Simulation summary

Calculations on Ag3Cu3Pt (Cmcm) (+0.5% (100) biaxial strain) with r²SCAN yield a lattice constant a of 3.939 Å, a lattice constant b of 26.13 Å, a lattice constant c of 3.975 Å, a density of 11.52 g/cm³, a mean distance to the nearest neighbour of 2.633 Å and a shortest distance from Cu to its first shell of neighbours of 2.470 Å.
With r²SCAN, we obtain for CoReO4 (Cmmm) an energy of formation of -1.49 eV per atom.
With GGA-PBEsol, we obtain for Cu2HgSiTe4 (Pmn21) an energy of formation of -0.08 eV per atom.
With rVV10, we obtain for C6H4ClBi3 (P-1) (remark: doubtful: the gap is so narrow that the bands may be crossed or inverted) a calculated smallest direct gap of 0.277 eV.
Calculations on Sr5LaN4 (C2/m) with vdW-DF-cx (remark: doubtful: it includes the strain energy of another functional's geometry) yield an energy of formation of -1.02 eV per atom.
With N12, we obtain for UAu2B2C (I4/mmm) a volume of 13.4 Å³ per atom.
Calculations on Zr3Ta5N8 (Amm2) (constrained to the Ta5Nb3N8 lattice) with r²SCAN yield a mean distance to the nearest neighbour of 2.193 Å and a mean distance from the Zr site to its 6 nearest neighbours of 2.223 Å.
Calculations on TiSn2O6 (P-31c) with rigid-ion Morse (force field) (remark: doubtful: a label or description may not fit the structure that was computed) yield an energy relative to the P-31m order with 67% unlike pairs of -69.53 meV/atom.
Calculations on MgMnTeO6 (P312) (at 8 GPa) with PBEsol+SOC (remark: not the ground state) yield a largest spin moment on one atom of 2.618 μB and a largest orbital moment on one atom, in size of 0.020 μB.
With r²SCAN, we obtain for IrN2 (P21/c) (under uniaxial strain of -1% in the [010] direction) a hole mass (harmonic mean over directions) of 0.392 m_e, an energy relative to the unstrained cell of 2.546 meV/atom and a uniaxial stress, positive in tension of -8.578 GPa.
With r²SCAN, we obtain for Zr2Ru3Ni (R-3m) a volume of 15.7 Å³ per atom.
Calculations on Fe5Mn6Ge (Immm) with r²SCAN yield a volume of 13.5 Å³ per atom.
Calculations on GaVO4 (Pnc2) with r²SCAN yield a transverse speed of sound in a polycrystal of 3.682 km/s and an elastic Debye temperature of 576.1 K.
With GGA-PBEsol, we obtain for MgCoMn2B (P4/mmm) a calculated band gap of 0.00 eV.
With revTPSS, we obtain for V2MoO6 (P-31m) (remark: doubtful: it includes the strain energy of another functional's geometry) an energy of formation of -2.14 eV per atom.
Calculations on Tl2Li2SeTe (P4mm) with HSE06 yield a volume of 26.5 Å³ per atom.
Calculations on Sr3Ca3HfO8 (C2/m) (-1% uniaxial strain along [001]) with GGA-PBEsol yield a mean electron mass of 0.66 electron masses.
Calculations on Zn2SeTe (P3m1) with GGA-PBEsol yield an energy of formation of -0.49 eV per atom.
Calculations on AgGaTe2 (I-42d) (+1% uniaxial strain along [110]) with HSE06 yield a mean electron mass of 0.10 electron masses.
Calculations on Hf2Ti2IrCu (P4/mmm) (-1.2% biaxial strain in the (001) plane) with r²SCAN yield a density of states within about 0.2 eV of the Fermi level of 0.439 states/eV per atom, an energy relative to the unstrained cell of 3.460 meV/atom and a mean in-plane stress, positive in tension of -2.638 GPa.
Calculations on Ca2ZrTiO6 (P4/mmm) with GGA-PBEsol yield a calculated band gap of 1.62 eV.
With GGA-PBEsol, we obtain for SnGe (P63mc) a volume of 28.5 Å³ per atom.
Calculations on Ti6IrCu (Pm-3) with SevenNet-l3i5 (machine-learned potential) (remark: without LO-TO splitting) yield a top optical phonon of 288 cm⁻¹.
With HLE16, we obtain for La2GeBr2 (P-3m1) (remark: doubtful) a hole mass (harmonic mean over directions) of 3.049 m_e.